compound & symmetry & case & functional & remark & result \\
\hline
Ti2Nb2GaC3 & P63/mmc & Mn substituting for Ti, 25% Mn & r2SCAN+rVV10 & - & electronic density of states near the Fermi level (within about 0.4 eV) 0.387 states/eV per atom; degree of spin polarisation around E$_{F}$ -5.76 %; total spin magnetic moment of the cell 1.76 μ_B; largest atomic spin magnetic moment 2.174 μ_B \\
Y$_{3}$Sb$_{2}$Se & #164 & - & DFT-LDA & - & electronic density of states near the Fermi level (within about 0.4 eV) 0.314 states/eV per atom \\
La5Zn2Sn & I4/mcm & In substituting for Zn, 1 in 8 & r2SCAN+D3(BJ) & - & electronic density of states near the Fermi level (within about 0.4 eV) 1.068 states/eV per atom \\
RuI3 & P-31m & Sn substituting for Ru, 1 in 6 & DFT (PBEsol) & - & electronic density of states near the Fermi level (within about 0.4 eV) 0.960 states/eV per atom; total spin magnetic moment of the cell 0.000 μ_B; largest atomic spin magnetic moment 0.000 μ_B \\
MoW$_{2}$Ta$_{3}$ & #156 & - & r2SCAN meta-GGA & - & electronic density of states near the Fermi level (within about 0.4 eV) 0.718 states/eV per atom \\
Sn$_{5}$Mg$_{2}$ & #127 & Sn-site Pb (site 1 of 2), dopant: Pb, 5% & r2SCAN-L & doubtful & electronic density of states near the Fermi level (within about 0.4 eV) 0.474 states/eV per atom \\
ScTeSe & #63 & Te-site P, dopant: P, 25% & r2SCAN meta-GGA & - & electronic density of states near the Fermi level (within about 0.4 eV) 0.182 states/eV per atom \\
CrHf$_{2}$B$_{6}$ & #162 & Hf-site Ta, 1 out of 6 & DFT (PBEsol) & - & electronic density of states near the Fermi level (within about 0.4 eV) 0.272 states/eV per atom; degree of spin polarisation around E$_{F}$ 24.13 %; total spin magnetic moment of the cell 5.792 μ_B; largest atomic spin magnetic moment 1.825 μ_B \\